Bi₃La₈Te₄Se (R3̄m), neutral Se-on-Te antisite defect (Se_{Te}) (site 1 of 2), 32-site supercell by optB86b-vdW => mean density of states in a window of roughly ±0.4 eV centred on EF 0.628 states/eV per atom